DFT results

Q: What does r2SCAN give for Ca2InO3F (P4/nmm)?
A: The occupation n_2p per F atom is 5.8 and the mean energy of the filled fluorine 2p states measured from the valence band edge is -4.12 eV.

Q: What does r2SCAN+rVV10 give for RbCuIrBr6 (C2)?
A: The electric field gradient (EFG) Vzz at rubidium nuclei is -3.82 ×10²¹ V/m², the Rb-site field-gradient asymmetry parameter is 0.09, the unsigned quadrupole coupling constant (QCC) of Rb is 12.3 MHz, the Rb NQR frequency ν_NQR (highest line) is 6.17 MHz, the electric field gradient (EFG) Vzz at copper nuclei is 16.3 ×10²¹ V/m² and the Cu-site field-gradient asymmetry parameter is 0.05.

Q: What does r2SCAN give for Ca2Ru2Si2C (C2/m)?
A: The imaginary part of the dielectric constant due to interband transitions at 3 eV is 12 and the imaginary part of the dielectric constant due to interband transitions at 5 eV is 6.9.

Task: estimate the r2SCAN result for BaSi2O2N2 (Cmc2_1).
Answer: computed bandgap 3.53 eV
Experiment gives BaSi2O2N2 (phase not stated) a band gap of 6.6 eV.

Task: estimate the r2SCAN result for MnGe (P6_3/mmc).
Answer: worst-axis resistivity scaling figure of merit ρ0 × λ 16.1 ×10⁻¹⁶ Ω m² and spin polarization of the current 63 %

Q: What does r2SCAN+rVV10 give for NaBa2AlP3 (C2/m)?
A: The computed bandgap is 0.42 eV.

Task: estimate the r2SCAN result for Mg3HfZr12 (P4/mmm).
Answer: imaginary part of the dielectric constant due to interband transitions at 0.5 eV 87, imaginary part of the dielectric constant due to interband transitions at 0.75 eV 76, imaginary part of the dielectric constant due to interband transitions at 1 eV 55, imaginary part of the dielectric constant due to interband transitions at 1.25 eV 42, imaginary part of the dielectric constant due to interband transitions at 1.5 eV 30 and imaginary part of the dielectric constant due to interband transitions at 2 eV 21

Q: What does r2SCAN give for Y2Co2Si2C (C2/m)?
A: The occupation n_4d per Y atom is 2.2, the occupation n_3d per Co atom is 7.8, the normalized first moment of the occupied Co 3d projected density of states about EF is -2.57 eV, the occupation n_3p per Si atom is 3.0, the normalized first moment of the occupied Si 3p projected density of states about EF is -3.36 eV and the occupation n_2p per C atom is 3.2.